crystal	space group	case	theory	remark	substitutional energy [eV]
Ge2As2Te5	P-3m1	silver substitutional on tellurium (next to 3 As), 1 in every 20 substituted	PET-OMAD-S (machine-learned potential)	doubtful: it includes the strain energy of another functional's geometry	0.77